DFT results

Formula  Case  Functional  Remark  Secant permittivity along b between ±1 MV/cm  ΔP$_b$ at 1 MV/cm (stiffer polarity) [μC cm⁻²]  Energy stored per unit volume in a 1 MV/cm field along the stiffer of the ±b directions [J/cm³]  P$_{ind}$ along b at 1 MV/cm (softer field polarity) [μC cm⁻²]  Volumetric capacitive energy density at 1 MV cm⁻¹ along b, for the field sign giving the larger induced polarization [J/cm³]
Ruddlesden-Popper Sr$_2$TiO$_4$ in which La occupies 1 of the Sr sites and Sc occupies 1 of the Ti sites in each 4-formula-unit cell  lowest arrangement found, stress-free, space group P1, the ideal Ruddlesden-Popper cell's axes a ≤ b, single domain at 0 K and fixed strain  DFT-LDA  the same calculation in r2SCAN+rVV10 missed its lab check; the cell is polar, so this may be a frozen ferroelectric's response  58.2  5.05  2.40  5.07  2.43